First-principles data

Compound	Method	Remark	Result
the reaction CCHC* → CHC* + C* on Ru(10-11)	harmonic transition-state theory on RPBE//rev-vdW-DF2	-	log10 of the forward rate constant in s⁻¹ at 200 °C 10.0; log10 of the forward rate constant in s⁻¹ at 300 °C 10.5; log10 of the forward rate constant in s⁻¹ at 400 °C 10.9; log10 of the reverse reaction rate per site in s⁻¹ at unit coverages and 300 °C 3.3
adsorbed Ta(C$_{2}$H$_{5}$)I$_{4}$ + adsorbed H → adsorbed TaI$_{4}$ + adsorbed C$_{2}$H$_{6}$ on Al-terminated Al$_{3}$Ta(110)	harmonic transition-state theory on r²SCAN+rVV10//rev-vdW-DF2	the same calculation in rev-vdW-DF2 missed its lab check on barriers	base-10 logarithm of the per-site forward rate constant in s⁻¹ at 200 °C and unit coverages 4.5; base-10 logarithm of the per-site forward rate constant in s⁻¹ at 300 °C and unit coverages 5.9; base-10 logarithm of the per-site forward rate constant in s⁻¹ at 400 °C and unit coverages 7.0; log10 of the reverse reaction rate per site in s⁻¹ at unit coverages and 300 °C -9.6
the reaction CH3CCH2* → CH3CCH* + H* on Co/Si-terminated CoSi(100)	harmonic transition-state theory on rev-vdW-DF2	this method missed its lab check on barriers	log10 of the forward rate constant in s⁻¹ at 200 °C 2.7; log10 of the forward rate constant in s⁻¹ at 300 °C 4.5; log10 of the forward rate constant in s⁻¹ at 400 °C 5.8; log10 of the reverse reaction rate per site in s⁻¹ at unit coverages and 300 °C 9.5
Ti(NH$_{2}$)(HF)F$_{2}$(a) → Ti(NH$_{2}$)F$_{2}$(a) + HF(a), TiN(100), N/Ti termination	harmonic transition-state theory on r²SCAN+rVV10//rev-vdW-DF2	the same calculation in rev-vdW-DF2 missed its lab check on barriers; freeing the products takes more than this barrier; a reactant or product has no intact minimum	log10 of the forward rate constant in s⁻¹ at 200 °C 10.2; log10 of the forward rate constant in s⁻¹ at 300 °C 10.7; log10 of the forward rate constant in s⁻¹ at 400 °C 11.1